Calculated properties

Within r²SCAN, GdScCu8Ga2 (space group P-4m2) is found to have a mean atomic volume of 14.2 Å³/atom.